First-principles data

Within PET-OMAD-S (machine-learned potential), the tin silicide Sn7Si (R3m) is found to have a V/N of 32.7 Å^3/atom.